Computed values

We ran r2SCAN meta-GGA on a Ge dangling bond (backed by two Si and one Ge) with added F near the interface of SiO2 on relaxed Si0.5Ge0.5(001) (0.5 Å into the Si0.5Ge0.5 from interface 2) (remark: one site in one model; the site was built around H, so may be tight; a lower structure may be missing; not checked against measurements) and found that its binding energy of F relative to an interstitial F 8.8 Å into the Si0.5Ge0.5, E_F at the VBM of Si0.5Ge0.5 (positive = bound) is 1.76 eV, its E_bind(F) w.r.t. F_i 8.8 Å into Si0.5Ge0.5, positive if bound, E_F = E_midgap of Si0.5Ge0.5 is 1.67 eV and its E_bind(F) w.r.t. F_i 8.8 Å into Si0.5Ge0.5, positive if bound, E_F at CBM(Si0.5Ge0.5) is 1.08 eV.